Computed values

SrCaTe4 (P4/nbm), (100) surface plane, 10.3 Å film | PBEsol | E_surf: 0.47 J/m²
Rb2CdSnTe4 (I-42m), (100) surface plane, 13.1 Å film | r²SCAN+SOC (remark: doubtful: it includes the strain energy of another functional's geometry) | E_surf: 0.20 J/m²
SrCaPtAl (R3m), (11-20) surface, 6.5 Å film | r2SCAN | E_surf: 0.80 J/m²
CaIrGaAl (R3m), (11-20) surface plane, 12.8 Å film | HSE06 (remark: doubtful: it includes the strain energy of another functional's geometry) | E_surf: 1.31 J/m²
La4YCu5 (P4/mmm), (110) surface plane, 7.5 Å film | r²SCAN+SOC (remark: doubtful: it includes the strain energy of another functional's geometry) | E_surf: 0.92 J/m²
CuInTe2 (Pmn21), (100) surface, 11.0 Å film | HSE06 (remark: doubtful: it includes the strain energy of another functional's geometry) | E_surf: 0.26 J/m²
SrAuP (P-6m2), (11-20) surface, 6.4 Å film | PBEsol | E_surf: 0.94 J/m²
PtAg (P4/nmm), (110) surface plane, 5.9 Å film | mBEEF (remark: doubtful: it includes the strain energy of another functional's geometry) | E_surf: 1.35 J/m²